PBEsol ΔSCF on r2SCAN+rVV10 geometries run on θ-TaN(0001), with a full layer of NH in the places of the next N, N atom (in C6H18HfN3; bonded to 2 C and Hf; accepting an H bond from N; one of 3 alike) of the adsorbed product of the step N-H* + Hf(NMe2)4 → N-Hf(NMe2)3* + HNMe2, coverage 1.12 per nm² (remark: not checked against measurements; an idealized termination; the program warned about the relaxation's electronic state; the slab is probably too thin, so it may be 0.4 eV off; the product may have lower forms) finished: core-level N 1s binding-energy shift (relative to N bonded to 2 C and Hf in gaseous Hf(NMe2)4, after adding the adsorbate-free surface's work function) = -2.54 eV
r2SCAN ΔSCF on r2SCAN+rVV10 geometries run on clean m-ZrO₂(1̄11), N atom (bonded to 2 C and Ta, and to Zr of the surface; one of 2 alike) of intact adsorbed Ta(NMe2)5, coverage 0.75 per nm² (remark: not checked against measurements; partly dissociated, with a bond stretched by over 18%) finished: core-level N 1s binding-energy shift (relative to N bonded to 2 C and Ta in gaseous Ta(NMe2)5, a mean over 5 such atoms) = -0.24 eV, initial-state part of the N 1s shift (relative to N bonded to 2 C and Ta in gaseous Ta(NMe2)5, a mean over 5 such atoms) = 0.82 eV, final-state (screening) part of the N 1s shift (relative to N bonded to 2 C and Ta in gaseous Ta(NMe2)5, a mean over 5 such atoms) = -1.06 eV
r2SCAN ΔSCF on r2SCAN+rVV10 geometries run on clean (111) facet of bixbyite-structured In₂O₃, N atom (bonded to 2 C and Si, and to In of the surface; one of 2 alike) of intact adsorbed SiMe2(NMe2)2, coverage 0.56 per nm² (remark: not checked against measurements) finished: core-level N 1s binding-energy shift (relative to N bonded to 2 C and Si in gaseous SiMe2(NMe2)2) = 1.22 eV, initial-state part of the N 1s shift (relative to N bonded to 2 C and Si in gaseous SiMe2(NMe2)2) = 2.66 eV, final-state (screening) part of the N 1s shift (relative to N bonded to 2 C and Si in gaseous SiMe2(NMe2)2) = -1.44 eV
RPBE ΔSCF on r2SCAN+rVV10 geometries run on bare NiSi(010), in the setting Pnma, whose b is the shortest axis, N atom (bonded to 2 C and Ta; N-C 1.45 Å, N-Ta 1.94 Å; one of 2 alike) of intact adsorbed Ta(NMe2)5, coverage 0.44 per nm² (remark: not checked against measurements; the thin slab distorts; the surface is metastable, as it has a lower form; at best metastable, as a reacted form is lower; a charge-transfer final state, so the main line may lie higher) finished: core-level N 1s binding-energy shift (relative to N bonded to 2 C and Ta in gaseous Ta(NMe2)5, a mean over 5 such atoms, after adding the adsorbate-free surface's work function) = 0.99 eV
HSE06 ΔSCF run on Si₄O₅N₂ on (001) silicon, N atom (bonded to 3 Si at 1.74 to 1.75 Å; 2.8 Å from the defect's centre; 1.4 Å into the amorphous Si4O5N2 from the interface) at a Si dangling bond (backed by three Si, a centre of the Pb family) with N in place of the Si (charge 0; 0.8 Å into the Si from the interface) in a stack (remark: atoms' shifts narrowly missed their lab check; one small model of the interface) finished: core-level N 1s binding-energy shift (relative to the same atom without the defect) = 0.24 eV
PBEsol ΔSCF on HSE06 geometries run on Si₃N₄ on polar Al₀.₂₅Ga₀.₇₅N surfaces, N atom (bonded to 2 Si at 1.73 to 1.74 Å and 1 Ga at 1.88 Å; 2.9 Å from the defect's centre; 1.1 Å into the amorphous Si3N4 from the interface at the metal face (0001) of Al0.25Ga0.75N) at an N dangling bond (backed by two Si and one Ga) (charge -1; 1.3 Å into the amorphous Si3N4 from the interface at the metal face (0001) of Al0.25Ga0.75N) in a stack (remark: atoms' shifts narrowly missed their lab check; one small model of the interface) finished: core-level N 1s binding-energy shift (relative to the same atom without the defect) = -0.52 eV, initial-state part of the N 1s shift (relative to the same atom without the defect) = -0.49 eV, final-state (screening) part of the N 1s shift (relative to the same atom without the defect) = -0.03 eV
r2SCAN ΔSCF on r2SCAN+rVV10 geometries run on monoclinic HfO₂(1̄11) hydroxylated to 2.3 bridged and 2.3 terminal OH groups/nm², N atom (in C8H21HfN2O; bonded to 2 C and Hf, and to Hf of the surface) of the adsorbed product of the step O-Hf(NEt2)3* + H2O → O-Hf(NEt2)2(OH)* + HNEt2 (earlier: Hf(NEt2)4 binds at O-H and loses NEt2 as HNEt2), coverage 0.76 per nm² (remark: not checked against measurements; the product may have lower forms) finished: core-level N 1s binding-energy shift (relative to N bonded to 2 C and Hf in gaseous Hf(NEt2)4) = 0.46 eV
HSE06 ΔSCF on r2SCAN+rVV10 geometries run on NH₂- and H-passivated Si(100)-2×1 (one of each per dimer, NH₂ lining one side of the row and H the other), N atom (bonded to 3 Si of the surface) of reacted NF3 (split into N (on Si) and 3 × F (on Si)), coverage 0.85 per nm² (remark: not checked against measurements; other products may be lower) finished: core-level N 1s binding-energy shift (relative to N bonded to 3 F in gaseous NF3) = -13.15 eV
PBEsol ΔSCF on r2SCAN+rVV10 geometries run on hydroxylated anatase TiO₂ (001) facet with 4.7 singly coordinated OH groups per nm², N atom (in C2H8NOTi; bonded to H, 2 C and Ti; donating an H bond to O) of the adsorbed product of the step (O)2Ti(NMe2)2* + H2O → (O)2Ti(NMe2)(OH)* + HNMe2 (earlier: Ti(NMe2)4 binds at O-H and loses NMe2 as HNMe2, then the grafted group loses NMe2 as HNMe2 to another O-H), coverage 0.78 per nm² (remark: not checked against measurements; the real surface's full reconstruction is left out; one NMe2 had taken a further hydrogen beforehand, which the equation doesn't show; the product may have lower forms) finished: core-level N 1s binding-energy shift (relative to N bonded to 2 C and Ti in gaseous Ti(NMe2)4) = 3.05 eV
HSE06 ΔSCF on r2SCAN+rVV10 geometries run on (101)-oriented α-cristobalite SiO₂ with a single-silanol surface concentration of 4.9 × 10¹⁴ cm⁻², N atom (in a molecule with no bond to the surface; bonded to 2 H and C; accepting an H bond from O, donating an H bond to O) of intact adsorbed MeNH2, coverage 0.61 per nm² (remark: not checked against measurements) finished: core-level N 1s binding-energy shift (relative to N bonded to 2 H and C in gaseous MeNH2) = 0.48 eV
HSE06 ΔSCF on r2SCAN+rVV10 geometries run on clean α-Al₂O₃(0001) surface, N atom (in C6H18N3Zr; bonded to 2 C and Zr) of reacted ZrCp(NMe2)3 (split into C6H18N3Zr (on Al and O) and C5H5 (on Al)), coverage 0.73 per nm² (remark: not checked against measurements; other products may be lower) finished: core-level N 1s binding-energy shift (relative to N bonded to 2 C and Zr in gaseous ZrCp(NMe2)3, a mean over 3 such atoms) = 0.17 eV
HSE06 ΔSCF on r2SCAN geometries run on β-Si₃N₄, complex formed by a Hf-for-Si substitution and a C-for-Si substitution (Hf_Si–C_Si), charge 0, atom: N with 1 C at 1.35 Å, 1 Si at 1.72 Å and 1 Hf at 2.04 Å, 1.3 Å from the defect (remark: such values missed their lab check) finished: core-level N 1s binding-energy shift (relative to the same site in the perfect crystal) = 0.27 eV, core-level N 1s binding-energy shift (relative to the mean over N's sites in the perfect crystal) = -0.03 eV
r2SCAN ΔSCF on r2SCAN+rVV10 geometries run on bare Pd(111) surface, N atom (in NH2; bonded to 2 H, and to 2 Pd of the surface) of the adsorbed product of the step NH3 → NH2* + H* (NH3 dissociates at a bond to H), coverage 0.95 per nm² (remark: not checked against measurements; the product may have lower forms) finished: core-level N 1s binding-energy shift (relative to N bonded to 3 H in gaseous NH3, after adding the adsorbate-free surface's work function) = -2.51 eV, initial-state part of the N 1s shift (relative to N bonded to 3 H in gaseous NH3, after adding the adsorbate-free surface's work function) = 2.57 eV, final-state (screening) part of the N 1s shift (relative to N bonded to 3 H in gaseous NH3, after adding the adsorbate-free surface's work function) = -5.08 eV
r2SCAN ΔSCF run on A-type La₂O₃, complex formed by a N-for-O substitution and a Ge-for-La substitution (N_O–Ge_La), charge 0, on the O site with 4 La at 2.37 to 2.45 Å, atom: N with 1 Ge at 1.80 Å and 3 La at 2.49 to 2.67 Å, part of the defect (remark: such values missed their lab check) finished: core-level N 1s binding-energy shift (relative to N on O's site at charge -1) = 1.20 eV, initial-state part of the N 1s shift (relative to N on O's site at charge -1) = 0.99 eV, final-state (screening) part of the N 1s shift (relative to N on O's site at charge -1) = 0.21 eV
PBEsol ΔSCF on r2SCAN+rVV10 geometries run on bare Mo(110), N atom (bonded to 2 H and C, and to Mo of the surface) of intact adsorbed tBuNH2, coverage 0.89 per nm² (remark: not checked against measurements) finished: core-level N 1s binding-energy shift (relative to N bonded to 2 H and C in gaseous tBuNH2, after adding the adsorbate-free surface's work function) = -0.13 eV
PBEsol ΔSCF on r2SCAN+rVV10 geometries run on bare Cu(111) surface, N atom (bonded to 2 C and As; one of 2 alike) of intact adsorbed As(NMe2)3, coverage 1.14 per nm² (remark: not checked against measurements; the hole is probably overscreened in this small cell) finished: core-level N 1s binding-energy shift (relative to N bonded to 2 C and As in gaseous As(NMe2)3, after adding the adsorbate-free surface's work function) = 0.09 eV